DFT results

gaseous VCl3(NiPr2)⁺, singlet, cation of: trichloro(diisopropylamido)vanadium by ωB97X-D3(BJ) (remark: the ion is at best metastable) → ∠(Cl–V–N)_max 110 deg